DFT results

Crystal & System & Theory & Binding energy below the valence band edge [eV] & Core-level binding energy shift [eV] & Initial-state contribution to the binding energy shift [eV] & Core-hole screening contribution to the binding energy shift [eV] \\
\hline
α-bismuth ferrite & Bi 4f core level, reference: bismuth, in space group 166 & r²SCAN & 157.36 & 0.36 & -0.66 & 1.02 \\